DFT results

cubic Nb6PbSn (Pm-3, No. 200) | DFT-PBEsol | formation energy -0.08 eV per atom
Hf6TiN7 (R-3m), Se substituting for N (site 1 of 4), 14.3% Se | DFT-PBEsol | density of states within about 0.4 eV of the Fermi level 0.382 states/eV per atom
rhombohedral BaPt3 (R-3m, No. 166), substitutional lanthanum impurity at the barium site, 1 in 8 | BEEF-vdW (remark: doubtful: it includes the strain energy of another functional's geometry) | substitution energy -0.36 eV
tetragonal NiPd2Zn (P4/mmm, No. 123), substitutional cadmium impurity at the zinc site, 1 in 8 | DFT-r2SCAN (remark: doubtful: the cells may be in different spin or electronic states, so their differences needn't come from the stated change) | substitution energy 0.33 eV